We ran r²SCAN on tetragonal FeGa₂Te₄ in P4̄2m (remark: not the ground state) and found that its density ρ is 5.447 g cm⁻³, its average nearest-neighbor distance is 2.636 Å, its unit-cell edge length a is 5.916 Å, its lattice parameter c is 6.148 Å and its average of the 3 shortest interatomic distances from the Te site is 2.642 Å.

In the lab, unstrained CuSbS2 (Pnma) shows a band gap of 1.5 eV. When chalcostibite copper antimony disulfide in Pnma (-2.4% [010] uniaxial strain) is calculated with TASK, the calculated energy band gap is 1.40 eV.